## Sr2PdAuZn2 [Pmc2_1, #26]
r2SCAN results
mean distance from Au to its 4 nearest neighbours: 2.772 Å

## AgAuCu4I4Br4 [Imm2, #44]
r2SCAN results
mean distance from Au to its 4 nearest neighbours: 2.699 Å

## AgAuHgO4 [P-1, #2]
r2SCAN results
mean distance from Au to its 4 nearest neighbours: 1.999 Å